First-principles data

At the r2SCAN, static, by perturbation theory level, CaB2N2H10 (C2) shows a maximum static SHG coefficient for parallel polarizations of 0.46 pm/V and a powder-averaged static SHG coefficient of 0.32 pm/V.

According to r2SCAN, static, by perturbation theory, Li2BaGeO4 (P63cm) has a maximum static SHG coefficient for parallel polarizations of 1.55 pm/V and a powder-averaged static SHG coefficient of 0.77 pm/V.

At the r2SCAN, static, by perturbation theory level, KF·2H2O (Pmc21) shows a maximum static SHG coefficient for parallel polarizations of 0.23 pm/V and a powder-averaged static SHG coefficient of 0.14 pm/V.

According to r2SCAN, static, by perturbation theory, β-Li3PO4 (Pmn21) has a maximum static SHG coefficient for parallel polarizations of 0.26 pm/V and a powder-averaged static SHG coefficient of 0.17 pm/V.

At the the static χ⁽²⁾, static, by perturbation theory level, RbNH2SO3 (Pbca) shows a maximum static SHG coefficient for parallel polarizations of 0.00 pm/V and a powder-averaged static SHG coefficient of 0.00 pm/V.

At the the static χ⁽²⁾, static, by perturbation theory level, Sr(NH2)2 (I41/amd) shows a maximum static SHG coefficient for parallel polarizations of 0.00 pm/V and a powder-averaged static SHG coefficient of 0.00 pm/V.

According to the static χ⁽²⁾, static, by perturbation theory, In2P2O7 (P21/c) has a maximum static SHG coefficient for parallel polarizations of 0.00 pm/V and a powder-averaged static SHG coefficient of 0.00 pm/V.

According to r2SCAN, static, by perturbation theory, HBO2 (P21) has a maximum static SHG coefficient for parallel polarizations of 1.71 pm/V.